Calculated properties

| compound | symmetry | case | observed | theory | remark | result |
|---|---|---|---|---|---|---|
| Sb2Te3 | R-3m | at p = 3 GPa | Sb2Te3 (R-3m) at ambient pressure: density = 6.44 g/cm³ (298 K); Sb2Te3 (tellurantimony, tellurobismuthite type, R-3m) at ambient pressure: a = 4.25, c = 30.4 Å | PBE+D3(BJ) | - | cell length a 4.186 Å; c lattice constant 29.10 Å; crystal density 7.066 g/cc; mean nearest-neighbour distance 2.993 Å; shortest center-to-vertex distance in the Te coordination polyhedron 2.967 Å; maximum distance from Te to its first-shell neighbors 3.095 Å |
| ScIn4GaN6 | P3m1 | - | - | SevenNet-0 (machine-learned potential) | - | bulk modulus K 124 GPa |
| TaNb3W4Mo4 | Cm | -3% uniaxial strain along [100] | - | DFT (PBE) | - | strain energy per atom 13.14 meV/atom; uniaxial stress σ (positive in tension) -8.537 GPa |
| In2GaSb3 | P3m1 | - | - | MS2 | doubtful: it includes the strain energy of another functional's geometry | formation energy from the elements -0.09 eV per atom |
| ordered W0.5Mo0.5O3 | P4/n | -2.25% uniaxial strain parallel to [100] | - | vdW-DF-cx | doubtful: the result may have an error that comes from the set-up or the analysis | effective mass of electrons 0.25 m_0 |
| Cd3Ga2O6 | R3m | - | - | SevenNet-0 (machine-learned potential) | - | Voigt–Reuss–Hill shear modulus 15.21 GPa; Hill-averaged Young's modulus 43.74 GPa; elastic stiffness coefficient c11 125.1 GPa; elastic stiffness coefficient c12 110.9 GPa; elastic stiffness coefficient c13 96.24 GPa; elastic stiffness coefficient c33 217.9 GPa |
| NiPtGeSi | Pmn21 | - | - | DFT (PBEsol) | - | cell volume per atom 14.1 Å^3/atom |
| CuInCl4 | C2/m | - | - | PBE+D3 | doubtful | mh* (harmonic average over directions) 3.340 m_0 |